DFT results

compound, system, functional, bond order (Wiberg) of the Si–H linkage to the departing fragment, IAO partial charge of the central Si [e], charge of the departing H atom in the intrinsic atomic orbital basis [e], Wiberg index of the developing Si···F bond
first transition state in the aqueous cleavage of the Si-H bond of Si(OSiH3)2(SiH3)-H (a cluster model of silicon's native oxide) by HF2⁻ with NH4⁺, "3 further explicit waters, etchant at 1 mol/L, its parts already together, associative path; at this point: Si-F forms", ωB97M-V/SMD//B3LYP-D4, 0.87, 1.20, -0.19, 0.23